Formula; Functional; Remark; Result
orthorhombic CaAg(001)/A15 Cr3Si(110) stack; r2SCAN+rVV10; -; "work of separation (WoS) 2.63 J m-2; closest atomic contact across the interface 2.56 Å; work function of the film minus that of the substrate -1.00 eV"
orthorhombic Ag3Sn(100)/hexagonal C(0001) stack; r2SCAN+rVV10; -; "work of separation (WoS) 0.40 J m-2; closest atomic contact across the interface 3.47 Å; work function of the film minus that of the substrate 0.18 eV"
cubic PbS(111)/rhombohedral ZnGeO3(0001) stack; r2SCAN+rVV10; -; "work of separation (WoS) 0.76 J m-2; closest atomic contact across the interface 2.33 Å; dipole-induced potential shift at the interface -0.71 eV"
orthorhombic MgSiN2(010)/tetragonal CaMoO4(001) stack; r2SCAN+rVV10; -; "work of separation (WoS) 2.21 J m-2; closest atomic contact across the interface 1.68 Å; dipole-induced potential shift at the interface -0.63 eV"
cubic AuZn(100)/rhombohedral ZnSnO3(11-20) stack; r2SCAN+rVV10; this method failed a lab check: work of separation; work of separation (WoS) 2.09 J m-2
cubic SrTiO3(110)/orthorhombic P(010) stack; r2SCAN+rVV10; -; "work of separation (WoS) 0.25 J m-2; closest atomic contact across the interface 1.70 Å; dipole-induced potential shift at the interface -0.77 eV"
cubic ZrMo2(111)/monoclinic TiS3(10-1) stack; r2SCAN+rVV10; this method failed a lab check: work of separation; work of separation (WoS) 3.99 J m-2
tetragonal Zr3Te(100)/tetragonal AgLaOS(001) stack; r2SCAN+rVV10; this method failed a lab check: work of separation; work of separation (WoS) 2.72 J m-2
hexagonal MoN(11-20)/tetragonal MnF2(101) stack; r2SCAN+rVV10; this method failed a lab check: work of separation; work of separation (WoS) 1.79 J m-2
cubic antiperovskite Na3OCl(100)/trigonal CaCd2P2(0001) stack; r2SCAN+rVV10; -; "work of separation (WoS) 0.81 J m-2; closest atomic contact across the interface 2.29 Å; dipole-induced potential shift at the interface -1.59 eV"
Fd-3m MgRh2O4(110) on P21/m ZrS3(001); r2SCAN+rVV10; -; "work of separation (WoS) 1.05 J m-2; closest atomic contact across the interface 2.17 Å; dipole-induced potential shift at the interface 0.03 eV"
cubic YSb(100)/hexagonal NbSe2(0001) stack; r2SCAN+rVV10; -; "work of separation (WoS) 0.72 J m-2; closest atomic contact across the interface 2.95 Å; work function of the film minus that of the substrate -1.69 eV"